First-principles data

Crystal & Space group & System & Theory & Remark & Result \\
\hline
ScGe2 & Cmcm & As substituting for Ge (next to 2 Ge and 6 Sc), 1 in 36 & DFT-PBEsol & - & substitution energy -0.53 eV \\
Ta$_3$Nb$_5$N$_{12}$ & Pm, #6 & - & PET-OMAD-S (machine-learned potential) & - & Voigt–Reuss–Hill shear modulus 159.8 GPa; Young's modulus (Voigt–Reuss–Hill average) 410.5 GPa; ω$_{max}$(Γ) of the simulation cell 742.1 cm-1; Poisson's ratio ν$_H$ in the Hill approximation 0.284; aggregate compressional wave velocity V$_P$ 7.304 km/s; polycrystalline transverse sound velocity 4.010 km/s \\
TiTe & I4$_1$md, #109 & neutral tellurium vacancy, 36-site supercell & DFT-r2SCAN & - & average outward displacement of the defect's nearest neighbors 0.022 Å; maximum displacement of a host atom from its unrelaxed position 0.072 Å \\
AgAuSn & F-43m & (110) surface, 9.0 Å film & DFT-HSE06 & - & workfunction 4.45 eV \\
A15 Nb$_3$Au & - & niobium-site lithium, 1 of 24 replaced & DFT-r2SCAN & - & substitution energy 0.48 eV \\
MgHgS$_2$ & Pmc2$_1$, #26 & - & DFT-PBEsol & - & incompressibility 58 GPa \\
Li$_2$FeBr$_4$ & Cmmm, #65 & iron-site bismuth, 1 of 4 replaced & r2SCAN0 & doubtful & calculated maximum bandgap in the neighbourhood of the Fermi energy 1.700 eV \\
Ga3AlN2As2 & P3m1 & Si substituting for As (next to 1 Al and 3 Ga), 1 in 8 & DFT (LDA) & doubtful: it includes the strain energy of another functional's geometry & substitution energy 0.83 eV \\
TiCo$_4$Al$_5$ & P4/mmm, #123 & cobalt-site gallium (site 2 of 2), 1 of 16 replaced & DFT-HSE06 & - & DOS within ~0.4 eV of E$_F$ 0.291 states/eV per atom \\
Li$_2$CdSiSe$_4$ & I$\bar{4}$2m, #121 & - & PET-OMAD-S (machine-learned potential) & - & atomic volume 23.4 Å³ per atom \\
Nb$_5$WMn$_4$(110) slab & P4/mmm, #123 & 6.5 Å thin film & DFT-PBEsol & - & workfunction 4.61 eV \\
NbRuP & Pnma & (001) surface, 14.3 Å film & HSEsol & - & workfunction 4.00 eV \\
Ta$_2$NbWC$_3$ & R3m, #160 & - & DFT-HSE06 & - & calculated energy gap 0.00 eV \\
Nb$_4$GaC$_2$P(11$\bar{2}$0) slab & P$\bar{6}$m2, #187 & 4.8 Å thin film & DFT-PBEsol & - & surface energy per unit area 2.67 J/m² \\
Zr$_2$PdAu & P4/mmm, #123 & - & DFT-HSE06 & - & DOS within ~0.4 eV of E$_F$ 0.827 states/eV per atom \\
Cs$_2$NaTiBr$_6$ & Fm$\bar{3}$m, #225 & - & DFT (LDA) & - & net spin moment 0.10 Bohr magnetons per atom \\
Ti$_2$TaAl$_9$ & Fmmm, #69 & neutral aluminum vacancy (site 2 of 4), 36-site supercell & OFR2 & - & DOS within ~0.4 eV of E$_F$ 0.449 states/eV per atom \\
MnCl$_2$Br$_2$ & P$\bar{1}$, #2 & neutral chlorine vacancy, 30-site supercell & r2SCAN+rVV10 & - & net spin magnetization integrated over the cell 19 μB; maximum atom-resolved spin moment 3.802 μB \\
Y$_4$PdCu$_2$Zn & R$\bar{3}$m, #166 & - & r2SCAN+rVV10 & - & DOS within ~0.2 eV of E$_F$ 0.553 states/eV per atom \\
CuC$_2$NH$_2$Br & P$\bar{1}$, #2 & 2D slab, thickness 1 layer & HSE06+D3 & - & energy of cleavage 0.25 J/m² \\
Cd2Al8As7PS2 & Pm & - & DFT-PBEsol & - & formation enthalpy -0.50 eV/atom \\
Ti4TaRu5 & P4/mmm & - & MACE-MPA-0 (machine-learned potential) & - & incompressibility 229 GPa \\
Cd$_3$HgSeTe$_3$ & P1, #1 & tellurium-site sulfur (site 1 of 3), 1 of 12 replaced & DFT-r2SCAN & - & length of lattice vector a 4.545 Å; lattice parameter b 7.847 Å; c 7.857 Å; ⟨d$_{NN}$⟩ (dopant site, 4-fold coordination) 2.577 Å; volume change per atom -2.048 % \\
W$_2$RuSe$_4$(010) slab & P$\bar{1}$, #2 & 13.2 Å thin film & DFT-r2SCAN & - & surface energy per unit area 0.34 J/m² \\